First-principles data

1. hexagonal Pd₂Si, +2% biaxial strain in the (10-10) plane, other dimensions held: mBEEF calculated band gap E_g 0.00 eV [measured: unstrained Pd2Si (P-62m): band gap 0 eV (a metal, no gap)]
2. LaNbB₄ (P6/mmm, hexagonal): PET-OMat-S (machine-learned potential) (remark: without LO-TO splitting) highest optical phonon frequency at Γ 751 cm⁻¹
3. AuBiO2 (P63/mmc): MACE-MPA-0 (machine-learned potential) Hill-averaged shear modulus G_H 19.20 GPa, Young's modulus E in the Hill approximation 53.35 GPa, elastic tensor component C11 92.71 GPa, elastic tensor component C12 54.05 GPa, elastic tensor component C13 72.80 GPa, elastic tensor component C33 201.0 GPa
4. Ba₃ZnP₂O (P4/mmm, tetragonal), at 1.5 GPa: ωB97X calculated minimum vertical band gap 5.662 eV
5. FeS (P-6m2, hexagonal), at 6 GPa: PBEsol (remark: not the ground state) magnetization M 0.97 μB per atom
6. Sr₂CrTaO₆ (I4/m, tetragonal): PBEsol (remark: not the ground state) highest spin moment of any atom 2.642 μ_B, median optical transition energy E_med 6.357 eV
7. ordered AlP₀.₅As₀.₅ (R3m, rhombohedral): HSE06 cell volume per atom 21.6 A^3/atom
8. Cs₃FeO₄ (I4/mmm, tetragonal): PET-OMat-S (machine-learned potential) elastic tensor component C44 3.43 GPa, ν_H 0.358
9. PbCdSn2Se4 (Cccm): PBEsol ΔE vs. I4/mmm order 6.976 meV atom⁻¹
10. C₆H₆In₂F₂Se₄ (P-1, triclinic), at 1 GPa: HSE06+D3 calculated band gap E_g 3.75 eV
11. Sc5MnPd4 (P4/mmm), spins ferromagnetic: r2SCAN (remark: doubtful) E_f -0.75 eV per atom
12. Mg₅Ni₃O₈ (R-3m, rhombohedral), spins parallel: B3LYP magnetization M 0.38 μB per atom
13. Al6Se5S (P3m1), at 1.5 GPa: HSE06+D3 cell volume per atom 23.3 A^3/atom
14. Fe₃Pd₃Pt₂Ni₂ (Pm, monoclinic): mBEEF electronic density of states near the Fermi level (within about 0.2 eV) 0.726 states/eV per atom, spin polarization ratio near the Fermi energy -53.95 %, highest spin moment of any atom 3.253 μ_B
15. M'-LuTaO₄: HSEsol calculated minimum vertical band gap 5.926 eV
16. ZnY₂Pd₃ (P4/mmm, tetragonal), +2% biaxial strain in the (001) plane: r2SCAN (remark: doubtful: the k-mesh, or the interpolation on it, may be too coarse) electronic density of states near the Fermi level (within about 0.2 eV) 0.475 states/eV per atom, energy difference ΔE with respect to the unstrained lattice 7.936 meV atom⁻¹, average in-plane stress (tensile positive) 3.216 GPa
17. MgHgCdSe₃ (P3m1, trigonal), on the lattice of MgHgCdS3: r2SCAN calculated minimum vertical band gap 0.927 eV
18. CaTcF₆ (R-3, rhombohedral), -3% biaxial strain in the (0001) plane, other dimensions held: LDA (remark: doubtful: the average over energy may be far from the value at the Fermi level itself, and can even change the other way) electronic density of states near the Fermi level (within about 0.2 eV) 1.933 states/eV per atom
19. FeCo₄Sn₅ (P4/mmm, tetragonal): MGGAC calculated band gap E_g 0.00 eV
20. Ru₅Rh (C2/m, monoclinic), +2.4% biaxial strain in the (001) plane, other dimensions held: SevenNet-0 (machine-learned potential) energy difference ΔE with respect to the unstrained lattice 25.73 meV atom⁻¹, average in-plane stress (tensile positive) 11.74 GPa
21. Ga₃Al₂P₄Sb (R3m, rhombohedral), -2.25% biaxial strain in the (11-20) plane: r2SCAN reflectivity at 589 nm 30.95 %, RI at 589 nm 3.506, extinction coefficient at 589 nm 0.073, RI at 193 nm 1.537, extinction coefficient at 193 nm 2.832
22. Zr2S3 (C2/m): r2SCAN distance from zirconium to the closest atom in its first coordination shell 2.531 angstrom, longest center-to-vertex distance in the Zr coordination polyhedron 2.634 angstrom
23. Y2ScTiO6 (R-3): SevenNet-l3i5+D3(BJ) (machine-learned potential) (remark: without LO-TO splitting) highest optical phonon frequency at Γ 602 cm⁻¹
24. ordered Ba₀.₅Sr₀.₅O₂ (C2/m, monoclinic): PBEsol (remark: doubtful) hole effective mass (harmonic mean over directions) 2.595 m_e
25. CsCuF₆ (R-3, rhombohedral), +1.5% biaxial strain in the (10-10) plane: PET-OMAD-S (machine-learned potential) energy difference ΔE with respect to the unstrained lattice 0.683 meV atom⁻¹, average in-plane stress (tensile positive) 0.422 GPa
26. Cd₂InSbO₆ (R3, rhombohedral): RS-DDH calculated band gap E_g 2.58 eV
27. AlMo (R-3m): LDA (VWN) (remark: doubtful: it includes the strain energy of another functional's geometry) relative total energy (C2/m phase taken as zero) 140.5 meV atom⁻¹
28. PbSnZn₂S₄ (R3m, rhombohedral): HSE06 (remark: doubtful: it includes the strain energy of another functional's geometry) E_f -0.46 eV per atom
29. La₂S₂Te (R3m, rhombohedral): rev-vdW-DF2 (remark: doubtful) lattice parameter c 27.99 angstrom
30. CdSr2O3 (C2/c): PBEsol bulk elastic modulus 104 GPa
31. Zr₃CrSe₆ (R-3, rhombohedral): PBEsol cell volume per atom 21.1 A^3/atom
32. ScSbSe₃ (P2₁/m, monoclinic), +1.6% biaxial strain in the (001) plane, other dimensions held: HSE06+D3 calculated minimum vertical band gap 1.568 eV, hole effective mass (harmonic mean over directions) 0.667 m_e, energy difference ΔE with respect to the unstrained lattice 4.024 meV atom⁻¹, average in-plane stress (tensile positive) 1.534 GPa